First-principles data

r2SCAN predicts that ScSbO4 [Pnc2] has a formation enthalpy of -2.55 eV/atom.

DD-r²SCANH with spin-orbit coupling gives tetragonal HfO2 a smallest vertical gap relative to the band gap Eg, both from DD-r2SCANH of 0.07 eV.